Simulation summary

With DD-PBE0 on HSE06 geometries, we obtain for the N_{i} defect in zincite (zinc oxide) (charge 0, spin 1/2, about Cs symmetry, nucleus: Zn with 1 N at 1.93 Å and 3 O at 1.96 to 1.97 Å, 1.93 Å from the atom with the most spin) (remark: the isotropic part lacks core polarization) an isotropic part of the zinc-67 hyperfine coupling of -25.8 MHz and a ⁶⁷Zn anisotropic hyperfine constant b (A∥ = a + 2b) of -1.20 MHz.

Calculations on a Pbcn-phase Hf0.5Zr0.5O2 supercell with substitutional doping of 6.25 Sc per 100 cations and 3.12 Cl per 100 anions (stress-free, one quasi-random Hf15Zr15Sc2O62Cl2 cell) with DFT (PBEsol) (remark: not checked against measurements) yield an energy relative to the polar o-phase (Pca2_1) of 55.5 meV per formula unit.

Calculations on the gas-phase addition reaction of OsO4 with SiH2Cl2 giving OsO3(SiH2ClO)Cl with transition-state theory with Eckart tunneling on PW6B95-D3(BJ)//ωB97X-D3(BJ) (remark: not checked against measurements; may be far slower at low pressure) yield a log₁₀ of the second-order rate constant (cm³ molecule⁻¹ s⁻¹) in the infinite-pressure limit at 100 °C of -28.7, a log₁₀ of the second-order rate constant (cm³ molecule⁻¹ s⁻¹) in the infinite-pressure limit at 200 °C of -25.6, a log₁₀ of the second-order rate constant (cm³ molecule⁻¹ s⁻¹) in the infinite-pressure limit at 300 °C of -23.5 and a log₁₀ of the second-order rate constant (cm³ molecule⁻¹ s⁻¹) in the infinite-pressure limit at 400 °C of -22.1.

With r2SCAN+rVV10, we obtain for H at the coincidence interface of Cu(111) with two sheets of 2H-MoS2 (most stable site, one solute atom per 1.04 nm², matched at 19:12 surface cells, rotated by 6.6°, MoS2 strained by -0.2% and -0.2%) (remark: an idealized interface, with no sites tried inside the MoS2) a shortest H–Cu interatomic distance involving the solute of 1.62 Å, a Bader charge of solute H of -0.27 e, an atomic magnetic moment of the H solute, Hirshfeld partitioning of 0.00 μ_B and a Voronoi volume of the H solute of 8.7 Å3.

Calculations on 2H-MoS2 (P63/mmc) with N on 1.56% of the S sites (5.8×10²⁰ cm⁻³) (bulk layered crystal, periodic array of neutral dopants, at the undoped r2SCAN+rVV10 lattice, site symmetry 3m) with r2SCAN+rVV10 (remark: not checked against measurements) yield a ⟨dNN⟩ around N of 2.009 Å, a displacement Δr of N relative to the host lattice site of 0.58 Å and an average distance from the original host atom to its nearest neighbors before substitution of 2.405 Å.

With r2SCAN meta-GGA, we obtain for the S_{O} defect in quartz-type germanium dioxide (net spin 0 μB at charge +2 and 1 μB at charge +1, in a metastable form at charge +1) (remark: it has rearranged away from the named sites; the same atoms are lower as another defect; such values missed their lab check) an emission linewidth at 0 K for hole capture by the +1 charge state of 0.45 eV.

Calculations on cleavage of SiF4* into SiF3* and F* on CsCl-structured RuSi(110) with Ru/Si termination and 12.3 preadsorbed F per nm² (0.97 nm² cell) with RPBE//rev-vdW-DF2 (remark: the layer has a lower arrangement that the search missed; the surface itself rearranges; counts from the reactant's rearranged layer; may include a further rebuilding of the surface; it binds differently on the clean surface) yield an ETS(covered) − ETS(clean), both relative to the gas phase of 1.60 eV.

With rev-vdW-DF2, we obtain for the reaction Hf(MeCp)2* → Hf(cyclo[C(CH2)CHCHCHCH])(MeCp)* + H* on Hf/N-terminated HfN(100) (remark: this method puts whole depositions too far uphill; an adsorbate's ring lies on the surface, and has nearly left its metal) a ΔrE for separately adsorbed species of -0.86 eV.

Calculations on the He–vacancy complex in cubic tantalum (Im-3m, no. 229) with RPBE on rescaled r2SCAN geometries (remark: not checked against measurements) yield a log10 of the vacancy-to-host-atom ratio at which half of the helium is trapped at 100 °C of -24.1, a log10 of the vacancy-to-host-atom ratio at which half of the helium is trapped at 400 °C of -13.3 and a log10 of the vacancy-to-host-atom ratio at which half of the helium is trapped at 800 °C of -8.4.

Calculations on dissolved Si in NbC (Fm-3m) (rich limits set by the pure elements or spontaneous vacancies, ignoring other compounds) with r2SCAN meta-GGA (remark: this method missed its lab check; this route is in doubt) yield an equilibrium activation energy for diffusion by the Nb vacancy mechanism, relative to its most stable site (Nb-rich limit) of 6.89 eV, a Nb-rich equilibrium activation enthalpy of diffusion via V_C, with its most stable site as the zero of energy of 3.42 eV, a C-rich equilibrium activation enthalpy of diffusion via V_Nb, with its most stable site as the zero of energy of 6.82 eV and an equilibrium activation energy for diffusion by the C vacancy mechanism, relative to its most stable site (C-rich limit) of 3.61 eV.

Calculations on an O atom (bonded to 2 Ga and 1 Zn; to 2 Ga and 2 Zn without the defect; 2.68 Å from the defect) at an O vacancy holding one H (charge +1; as H on metal; the missing O was bonded to 1 Ga and 2 Zn; nearest metals Zn at 1.7 Å, Zn at 1.8 Å, Ga at 2.9 Å, Zn at 3.0 Å and Zn at 3.5 Å) in amorphous Ga-Zn-O with Ga:Zn = 1:5 with r2SCAN meta-GGA (remark: such values missed their lab check; a learned potential made the glass) yield a ¹⁷O quadrupolar coupling constant C_Q of 4.47 MHz and a quadrupole asymmetry parameter η of 0.68.

Calculations on MoF6 on the bare (0001) facet of hexagonal La2O3 (coverage 0.83 per nm², intact) with r2SCAN+rVV10 (remark: not checked against measurements; partly dissociated, with a bond stretched by over 18%; at best metastable, as a reacted form is lower in r2SCAN+rVV10; a bond of the surface opens) yield an adsorption energy, defined as E(adsorbate/surface) − E(surface) − E(free adsorbate) of -3.05 eV.

Calculations on the product complex of the gas-phase ligand exchange MoO2(acac)2 + BH3 → MoH(O)2(acac) + BH2OC(CH3)(CHC(CH3)(O)) (singlet; acac: acetylacetonate) with PBE0-D3(BJ)//ωB97X-D3(BJ) (remark: not checked against measurements) yield an enthalpy relative to the separated reactants at 298 K of -116.2 kJ mol⁻¹.

Calculations on a Sb atom (in C6H18ClInSbSi2; bonded to 2 Si and In) of the adsorbed product of the step O-InCl2* + Sb(SiMe3)3 → O-InCl(Sb(SiMe3)2)* + SiMe3Cl (earlier: InCl3 monomer binds at O-H and loses Cl as HCl) on hydroxylated α-cristobalite SiO2(101) (single silanols, 4.9 OH/nm²) (coverage 0.61 per nm²) with r2SCAN ΔSCF on r2SCAN+rVV10 geometries (remark: its lab check passed, but had no case like this; its calibration, in a metal, may not carry over; the product may have lower forms; less sure, as electrons probably drifted into a level that the hole pulls down) yield a Sb 3d5/2 binding energy (referenced to the vacuum level of the adsorbate-free surface, calibrated to one measured line) of 533.57 eV.

Calculations on a V_O–S pair near the amorphous Al2O3/β-Ga2O3(-201) heterointerface (1.1 Å into the amorphous Al2O3 from interface 1) with TASK (remark: one site in one model; a metastable level in HSE06; includes a wider rearrangement of the stack; the same calculation in HSE06 missed its lab check) yield a (+2/+1) trap energy level above the β-Ga2O3 valence band (ET − EV) of 1.51 eV.

With HSE06 + transition-state theory with r2SCAN prefactors, we obtain for O-site vacancy in 5:1 In:Hf amorphous oxide (cation atomic ratio) (mean over sites) (remark: a learned potential made the glass; not checked against measurements; leaves out hops that are too fast for the theory, which lowers the mean) a log10 vacancy hopping rate [s⁻¹], lowest-Ea jump, charge +2, 100 °C of 4.7, a log10 vacancy hopping rate [s⁻¹], lowest-Ea jump, charge +2, 250 °C of 7.0 and a log10 vacancy hopping rate [s⁻¹], lowest-Ea jump, charge +2, 400 °C of 8.1.

With PBEsol ΔSCF on r2SCAN+rVV10 geometries, we obtain for an N atom (bonded to 2 C, and to Al of the surface) of intact adsorbed pyridine on AlN(0001), with three F for every four top Al atoms (coverage 1.00 per nm²) (remark: its lab check passed, but had no case like this; the slab has an unscreened polarization field; the slab's own field lowers the top's lines by roughly 0.55 eV against the substrate's; a bond of the surface opens) a N 1s binding energy (referenced to the vacuum level of the adsorbate-free surface, calibrated to one measured line) of 405.94 eV and a ΔBE(N 1s) vs. the substrate peak of 2.47 eV.

Calculations on gas-phase abstraction from SiF4 by GeH3 to form SiF3 and GeH3F with PW6B95-D3(BJ)//ωB97X-D3(BJ) (remark: the same calculation in ωB97M-V missed its lab check on activation energies) yield an enthalpy of activation at 298 K (doublet pathway, from separated reactants) of 151.1 kJ mol⁻¹.

With HSE06 on r2SCAN geometries, we obtain for a Zn atom (bonded to 4 O; 3.87 Å from the defect) at interstitial H (charge -1; as a hydroxyl; nearest metals Zn at 2.3 Å, Zn at 2.4 Å, Ga at 2.6 Å, Zn at 2.9 Å and Ga at 2.9 Å) in amorphous Ga-Zn-O with Ga:Zn = 1:1 (remark: such values missed their lab check; a learned potential made the glass; metals trap two of the electrons; includes a lasting rearrangement of the glass) a C_Q(⁶⁷Zn) of 13.2 MHz.

With harmonic transition-state theory on rev-vdW-DF2, we obtain for the reaction Pt(CH3)3(Cp)* → Pt(CH2)(CH3)2(Cp)* + H* on Si-terminated PtSi(011) (axes b < a < c) precovered with 2.5 H per nm² (1.58 nm² cell) (remark: this method missed its lab check on clean surfaces' barriers; may be too fast, as any rise to the separated fragments isn't counted) a log10 of the forward rate constant in s⁻¹ at 200 °C of 2.4, a log10 of the forward rate constant in s⁻¹ at 300 °C of 4.0 and a log10 of the forward rate constant in s⁻¹ at 400 °C of 5.2.

Calculations on a loss peak (mostly the Ga-H stretch of GaH bonded to three N) in the infrared difference spectrum (after less before, reacting groups only, field normal to the surface, 20 cm-1 line width) of the step H* + H* → H2(g) (at two neighbouring top atoms (Ga-H and Ga-H); with H on three top atoms in four) on H-covered Al0.25Ga0.75N(0001) (1.0 nm² cell) with r2SCAN+rVV10 (remark: the product may have lower forms) yield a harmonic vibrational wavenumber ν̃ of 2011 cm^-1.

With r2SCAN+rVV10, we obtain for initially bare InP(110), after adsorbing 4.1 O per nm² (1.47 nm² cell) (remark: a rebuilt layer, which a real surface needn't reach) a ⟨q_Bader⟩ of added O with 1 In and 1 P neighbours of -1.51 e, a mean O–In interatomic distance for added O bonded to 1 In and 1 P of 2.214 Å and a mean O-P bond length for added O bonded to 1 In and 1 P of 1.508 Å.

Calculations on an O atom (bonded to 3 In and 1 Zn; 3.59 Å from the defect) at an O vacancy with one H 2.9 Å away (charge -1; as H on metal; the missing O was bonded to 2 In, 1 Ga and 1 Zn; the metals nearest to the vacant site are In at 1.4 Å, Ga at 1.7 Å, In at 2.5 Å, Zn at 2.5 Å and In at 3.6 Å) in amorphous In-Ga-Zn-O (In:Ga:Zn = 3:1:1) with r2SCAN meta-GGA (remark: not checked against measurements; a learned potential made the glass; metals trap two of the electrons, and in HSE06 such forms are almost never as stable as charge +1; without the cell's charged background, about 0.2 eV higher per unit of positive charge; with the core hole its sign may differ) yield an initial-state chemical shift of the O 1s binding energy from its mean in the defect-free film of -0.50 eV and an initial-state O 1s core-level shift (CLS) from the same atom's binding energy in the pristine structure of -0.15 eV.

With HSE06 hybrid DFT, we obtain for B on Si's site next to C on Si's site in β-Si3N4 (P63/m) (net spin 0 μB at charge -1 and 1 μB at charge -2) (remark: the pair isn't bound at some charges; such values missed their lab check) an energy released on relaxing charge state -1 from the equilibrium geometry of charge state -2 to its own of 1.24 eV, a HR factor, q = -1, starting at the q = -2 geometry of 18, a ħω_eff, charge state q = -1, along the -1/-2 configuration coordinate of 64 meV, a ħω_eff, charge state q = -2, along the -1/-2 configuration coordinate of 43 meV and an emission linewidth at 0 K for hole capture by the -2 charge state of 0.44 eV.

With RPBE on r2SCAN geometries, we obtain for Ge migration by the interstitial mechanism in NbSi2 (P6222) (remark: not checked against measurements) an energy barrier for migration parallel to [001] of 0.81 eV, a 3D migration barrier of 1.16 eV, a formation energy of the highest transition state for Ge migration, referenced to bulk Ge of 4.45 eV, a true interstitial energy above the ground-state configuration on a host lattice site of 0.46 eV and a direct interstitial hopping barrier (no intermediate substitutional configuration) of 1.47 eV.

Calculations on a Zn atom (bonded to 4 O; 3.52 Å from the defect) at an O vacancy with one H 2.2 Å away (charge -1; as H on metal; the missing O was bonded to 2 In and 2 Ga; the metals nearest to the vacant site are In at 1.5 Å, Zn at 1.7 Å, In at 2.3 Å, Ga at 2.8 Å and Ga at 3.7 Å) in amorphous In-Ga-Zn-O (In:Ga:Zn = 4:2:3) with r2SCAN meta-GGA (remark: such values missed their lab check; a learned potential made the glass; metals trap two of the electrons, and in HSE06 such forms are almost never as stable as charge +1) yield a C_Q(⁶⁷Zn) of -21.7 MHz and a quadrupole asymmetry parameter η of 0.80.

With HSE06 hybrid DFT, we obtain for Zn on B's site in BN (F-43m) (net spin 1 μB at charge 0 and 0 μB at charge -1) (remark: such values missed their lab check) a 0 K emission peak width (FWHM) for capture of a CBM electron by the 0 charge state of 0.52 eV.

Calculations on an added F atom (bonded to 1 Si at 1.60 Å; 1.1 Å into the amorphous SiO2 from the interface at the Si face (0001) of 4H-SiC) at an O vacancy with added F (charge 0; spin moment 1 μB; 1.0 Å into the amorphous SiO2 from the interface at the Si face (0001) of 4H-SiC) in a stack of SiO2 on the polar planes of SiC (4H polytype) with PBEsol ΔSCF on HSE06 geometries (remark: atoms' shifts narrowly missed their lab check; one small model of the interface; the mean of any spin-split line) yield a F 1s XPS peak position in binding energy (4H-SiC VBM at zero, calibrated to one measured peak) of 686.02 eV.

With optB88-vdW//rev-vdW-DF2, we obtain for HCHO/Ir(111) with 1.9 EtCp nm⁻² preadsorbed (1.61 nm² cell) (remark: the same calculation in rev-vdW-DF2 missed its lab check on clean surfaces) an energy of adsorption (negative = exothermic) of -0.99 eV.

Calculations on a primary knock-on carbon atom in hexagonal silicon carbide (P63mc, no. 186) (4H polytype, on one of the polytype's inequivalent sites, bonded to 4 Si, 192-atom cell at 0 K, kicked along [0.45 0.55 -1 0.12], 26° from pointing at a bonded neighbour, on a line that passes 0.8 Å from the C atom 3.0 Å ahead, one trajectory after a recoil of 51.4 eV) with r2SCAN meta-GGA (remark: not checked against measurements) yield a stored energy E_stored of the displacement damage after structural relaxation of 9.23 eV.

Calculations on the La_{Mg} defect in cubic ordered Mg0.25Zn0.75Se (P-43m, no. 215) (an ordered alloy, with the pure elements as reservoirs) with r2SCAN with HSE06 band edges (remark: not checked against measurements) yield a defect formation energy with EF halfway between the VBM and CBM of -0.66 eV and a favored charge state for the Fermi level at the gap center of 1 e.

With r2SCAN meta-GGA, we obtain for the recoil ejection of GeF from the surface of clean Ge(100)-p(2×2) (buckled dimers) + 3.1 HF/nm² (kick along the outward normal to the group GeF as a whole, which has 3 Ge-Ge bonds to the surface and whose Ge lies 1.66 Å below the highest atom, 1.28 nm² cell at 0 K) (remark: this method missed its lab check on differences between elements' cohesive energies) a frozen-geometry removal energy E_rem of neutral GeF of 5.05 eV.